First-principles data

scalar-relativistic r²SCAN gives an isolated neutral Li–Bi atom pair (lowest potential curve found, separated-atom asymptote set to zero) (remark: not checked against measurements; lacks spin-orbit coupling, which matters here) an energy relative to the separated atoms at R = 2.2 Å of -0.768 eV and an energy relative to the separated atoms at R = 2.4 Å of -1.265 eV.
hybrid DFT (HSE06) predicts that Ca-doped polar orthorhombic (Pca2_1) ZrO2 with Ca on 3.12% of cation sites, compensating vacancies on 1.56% and uncompensated vacancies on 1.56% of the O sites (fully relaxed, single Zr31CaO62 SQS) (remark: not checked against measurements) has an a lattice parameter of 5.265 Å, a lattice constant b of 5.059 Å and a c-axis lattice constant of 5.097 Å.
r²SCAN-D4//ωB97X-D3(BJ) predicts that the gas-phase dissociation MoO2Cl(OMe) → MoO2Cl + OCH3 (remark: not checked against measurements) has a D_0 of 4.17 eV.
optB88-vdW//rev-vdW-DF2 predicts that NBN adsorbed on Mo(321) (remark: the same calculation in rev-vdW-DF2 missed its lab check) has a formation energy referenced to gas-phase NH3, BH3 and H2 of -3.56 eV.